Calculated properties

Compound; Symmetry; Case; Method; Result
hafnium manganese sulfide (HfMn2S6); P-3m1; -; rVV10; "elastic stiffness c44 12.22 GPa; highest spin moment of any atom 2.944 μB; VRH Poisson's ratio 0.229"
ordered W0.5Mo0.5Rh; P4/mmm; -; SOGGA; "elastic stiffness c13 211.1 GPa; elastic stiffness c33 533.1 GPa; elastic stiffness c44 215.2 GPa; VRH Poisson's ratio 0.269; isotropic aggregate VP 6.234 km s⁻¹; S-wave velocity of the polycrystalline material 3.502 km s⁻¹"
ordered In0.2Al0.8P0.6As0.4; R3m; -; DFT (LDA); formation energy from the elements -0.5 eV/atom
Cu2AlBSe4; I-4; -; DFT-PBEsol; "softest optical mode frequency at q = 0 (negative if unstable) 65.66 cm^-1; mean electronic dielectric constant ε∞ 9.118; isotropic average of the lattice thermal conductivity tensor at 300 K 5.461 W/mK; κ_lat ⊥ c at 300 K 5.329 W/mK; κL,c(300 K) 5.723 W/mK; average lattice thermal conductivity of the isotopically pure crystal at 300 K 5.559 W/mK"
Cu2NiPt intermetallic; P4/mmm; -; MACE-MPA-0 (machine-learned potential); bulk modulus K 165 GPa
ordered Ba0.5Ca0.5PAs; P-1; -; MACE-MPA-0 (machine-learned potential); formation energy from the elements -0.7 eV/atom
ordered Zn0.25Cd0.75AlAsO; P1; -; DFT-PBEsol; electron effective mass 0.10 mₑ
K3BO3; P6_3/m; fixed Tl3BO3 cell; DFT-r2SCAN; ε(0) 4
lanthanum bismuth selenide (La6BiSe12); R-3; -; DFT-r2SCAN; volume 31 Å^3/atom
SbAs3O4F4; P1; -; DFT (LDA); calculated energy band gap 3.1 eV
NbMo4Pt2Al intermetallic; P-4m2; -; DFT-PBEsol; volume 15 Å^3/atom
L12 titanium trialuminide; Pm-3m; +1% biaxial strain parallel to (001), zero out-of-plane strain; DFT-r2SCAN; "near-Fermi-level density of states (DOS, window half-width ≈ 0.2 eV) 0.562 states/eV per atom; mean Fermi velocity ⟨vF⟩ 5.345 10⁵ m/s; E_strain 2.697 meV atom⁻¹; mean in-plane stress σ∥ (positive = tensile) 2.676 GPa"
cesium lithium gallium chloride (Cs2LiGaCl6); P-3m1; -; PET-OMat-S (machine-learned potential); "GH 5.24 GPa; isotropic Young's modulus in the Voigt–Reuss–Hill (VRH) scheme 13.62 GPa; elastic stiffness c11 21.72 GPa; elastic stiffness c12 7.99 GPa; elastic stiffness c13 2.44 GPa; elastic stiffness c33 33.11 GPa"
ordered Rb0.5K1.5S; P-4m2; -; MACE-MPA-0 (machine-learned potential); bulk modulus K 16 GPa
beryllium mercury sulfide (Be3HgS4); P-43m; -; DFT-PBEsol; electron effective mass 0.21 mₑ
scandium hafnium nitride (Sc2Hf3N4); P-3m1; -; HSEsol+SOC; calculated energy band gap 0.0 eV